{"compound": "In₂O₃(111) (bixbyite, hydroxylated, 3.4 bridging OH/nm²)", "system": "band of the In-O stretch of O bonded to In and Mo (mixed with the Mo-Cl stretch of Cl bonded to Mo; one mode per cell) at the reacting site after the step O-H* + MoO2Cl2 → O-MoO2Cl* + HCl, 1.8 nm² cell", "method": "DFT-PBEsol", "remark": "the product may have lower forms", "average bond length for the stretching mode [Å]": 2.320}
{"compound": "hexagonal Re (rhenium)", "space_group": "P6₃/mmc", "system": "Ga diffusion by exchange with a vacancy, on Re's site, paired with a vacancy of Re", "method": "DFT (r2SCAN)", "remark": "not checked against measurements", "migration barrier in all three dimensions [eV]": 1.80, "maximum saddle-point energy of the dopant-moving jumps, with the lowest dopant–vacancy pair as zero [eV]": 1.09, "impurity–vacancy binding energy (positive if attractive) [eV]": 0.27}
{"compound": "gaseous Hf(NMe2)3(SMe)⁺", "system": "doublet, cation of: tris(dimethylamido)(methanethiolato)hafnium", "method": "ωB97X-D3(BJ)", "Hirshfeld charge of the hafnium atom [e]": 0.67, "lowest charge on any dimethylamino ligand from Hirshfeld population analysis [e]": -0.02, "highest sum of Hirshfeld atomic charges within one dimethylamido ligand [e]": 0.40, "net Hirshfeld charge on the coordinated SCH₃ group [e]": -0.05, "Hirshfeld spin density on Hf": -0.01, "minimum Hirshfeld spin population on a single dimethylamido ligand": 0.00}
{"compound": "beta-Ga2O3", "space_group": "C2/m", "system": "Li on Ga's site next to interstitial H, on the Ga site with 4 O neighbours at a mean 1.84 Å, net spin 2 μB at charge +1 and 1 μB at charge 0", "method": "HISS", "remark": "such values missed their lab check", "PL band width W(0 K) for electron capture by the +1 state [eV]": 0.64}
{"compound": "gaseous Ir(NH2)", "system": "name: amidoiridium", "method": "binary-encounter-Bethe (BEB) theory on G0W0 levels//ωB97X-D3(BJ)", "remark": "not checked against measurements", "ionization rate constant Kiz for Maxwellian electrons at Te = 2 eV [m³/s]": 1e-15, "ionization rate constant Kiz for Maxwellian electrons at Te = 3 eV [m³/s]": 5.7e-15, "ionization rate constant Kiz for Maxwellian electrons at Te = 5 eV [m³/s]": 2.6e-14, "ionization rate constant Kiz for Maxwellian electrons at Te = 10 eV [m³/s]": 1e-13}
{"compound": "(101̄4)-oriented MgCl₂ surface", "system": "ligand transfer Cl* + Sn(acac)2 → acac* + SnCl(acac), which hands acac to a top Mg atom (originally bonded to 5 Cl), 1.56 nm² cell", "method": "RPBE//r2SCAN+rVV10", "remark": "r2SCAN+rVV10 missed its lab check on barriers; a lower path may exist; a more strongly bound state lies off this path", "overall barrier including desorption (largest rise from any state to a later one) [eV]": 0.80}
{"compound": "platinum solute at the Σ11[11̄0](113) symmetrical tilt grain boundary in face-centered cubic copper", "system": "one solute atom per 0.85 nm²", "method": "RPBE", "remark": "only its sign in r2SCAN was checked against measurements", "Rice-Wang change in work of separation per solute atom, solute at its most stable site on either fracture surface (negative if embrittling) [eV]": 0.09}
{"compound": "interstitial O near the a-Al₂O₃/a-InGaZnO₄ interface", "system": "0.9 Å into the amorphous Al2O3 from interface 2, bonded to 2 O at charge +2, bonded to 3 Al at charge -2", "method": "HISS", "remark": "one site in one model; not converged with the cell's size; the same calculation in HSE06 missed its lab check", "defect effective U parameter centered on charge state -1 [eV]": -0.90}